Calculated properties

Calculations on the band of the C-H stretch of CH3 bonded to Si (the higher in wavenumber of 2 such; one mode per cell) at the reacting site after the step SiMe3Cl → SiMe3* + Cl* on bare (0001) surface of α-Al2O3 (in-plane cell area of 1.4 nm²) with PBEsol (remark: other bonds also changed, which the equation doesn't show; the product may have lower forms) yield a mean length of the stretching bonds of 1.108 Å.
With LDA on r2SCAN+rVV10 geometries, we obtain for a shorted metal-ferroelectric-metal structure of Pca2_1 Hf0.5Zr0.5O2(001) with C-terminated TaC(111) as top and bottom electrodes (8 cation planes thick, ordered alloy, rock-salt TaC strained to fit the film, single domain, polarization counted from cubic fluorite) (remark: not checked against measurements; an electrode reconstructed; an interface reacted) an out-of-plane electric field in the film (negative if it opposes the polarization) of 3.1 MV/cm.
Calculations on nitrogen vacancy near the interface of (1-100)-oriented GaN with SiO2 (3.3 Å into the GaN from interface 1, total charge +1, reaction: the N vacancy + H2 → 2 H on its cations) with r2SCAN + transition-state theory with a kT/h prefactor (remark: one path at one site in one model; not checked against measurements) yield a log10 of the zero-point-corrected reverse rate per second (at 125 °C) of -1.5 and a log10 of the zero-point-corrected reverse rate per second (at 400 °C) of 4.6.
Calculations on AlN (P63mc) at a doping level of 1.3×10²¹ cm⁻³ (2.78% substitution of Al by Tl) (periodic neutral impurities, r2SCAN lattice of the undoped host, spin-orbit coupling neglected) with TASK on r2SCAN geometries (remark: not checked against measurements) yield a number of free carriers per dopant in the host's bands of 0.00.
Calculations on a S–S defect pair (S(Si)–S(Si)) in elemental silicon (charge +1, spin 1/2, about D3d symmetry, nucleus: Si with 1 S at 2.30 Å and 3 Si at 2.33 to 2.36 Å, with the most spin, mean of 6 alike) with HSE06 (remark: probably depends on the cell's size; sensitive to the k-mesh; the isotropic part lacks core polarization) yield an isotropic ²⁹Si hyperfine coupling a of -15.4 MHz and an axial ²⁹Si hyperfine coupling b (A∥ = a + 2b) of -4.77 MHz.
With HSE06, we obtain for N on O's site near the interface of SiO2 on Si(001) (distance to interface 2 = 1.3 Å, in a-SiO2, Si coordination number 2) (remark: one site in one model) a net spin moment (charge state 0) of 1 μB, a length of the N atom's shortest bond, to Si (charge state 0) of 1.718 Å, an intrinsic atomic orbital (IAO) charge of the N atom (charge state 0) of -0.80 e and a largest Hirshfeld spin of one atom, on N (charge state 0) of 0.71 μB.
Calculations on a Zn atom (with a share of the trapped electrons; neighbours O at 1.91, 1.99 and 1.99 Å; nearest metal In at 2.62 Å; 4.74 Å from the defect) at interstitial H (charge -1; as a hydroxyl; nearest metals Zn at 2.3 Å, Zn at 2.5 Å, Zn at 2.7 Å, In at 2.7 Å and In at 2.7 Å) in amorphous ternary oxide containing indium and zinc in a mole ratio of 1 to 3 with HSE06 on r2SCAN geometries (remark: such values missed their lab check; a learned potential made the glass; it may ionize in a larger cell; metals trap two of the electrons, and in HSE06 such forms are almost never as stable as charge +1; the sign means little, as η is near 1) yield a quadrupole coupling C_Q of ⁶⁷Zn of 20.6 MHz and a field-gradient asymmetry η of 0.96.
With HSE06, we obtain for Ge on Zn's site in MgZn3Se4 (space group P-43m) (an ordered alloy, with the pure elements as reservoirs) (remark: not checked against measurements) a formation energy with Fermi level in mid gap of 2.37 eV, a most stable charge with Fermi level in mid gap of 1 e, a formation energy with Fermi level at valence band top (charge +2) of -0.14 eV, a formation energy with Fermi level at valence band top (charge +1) of 1.05 eV and a formation energy with Fermi level at valence band top (charge 0) of 2.44 eV.